Simulation summary

| Formula | System | Functional | Remark | Isotropic part of the nitrogen-14 hyperfine tensor [MHz] | Dipolar hyperfine coupling T of ¹⁴N (A∥ = A_iso + 2T) [MHz] | ¹⁴N quadrupole coupling constant e²qQ/h [MHz] | Local spin population from Voronoi analysis [electrons] |
|---|---|---|---|---|---|---|---|
| w-AlN | Si–N defect pair (Si_{Al}–Nᵢ), charge -1, spin 1/2, about C1 symmetry, nucleus: N with 1 Si at 1.82 Å and 3 Al at 1.89 to 1.90 Å, 1.82 Å from the atom with the most spin, mean of 2 alike | PBEsol on HSE06 geometries | this charge is never the stable one | 45.3 | 2.67 | 0.91 | 0.073 |